{"formula": "spinel GeCu₂O₄", "sg": "I4₁/amd", "xc": "PBEsol+DMFT", "largest screened d-shell local moment in the paramagnetic phase [μB]": 0.857, "largest instantaneous d-shell magnetic moment [μB]": 0.940}
{"formula": "NiRh2S4", "sg": "I41/amd", "case": "Br substituting for S, 1 in 16", "xc": "PBEsol+DMFT", "largest screened d-shell local moment in the paramagnetic phase [μB]": 0.307, "largest instantaneous d-shell magnetic moment [μB]": 1.206}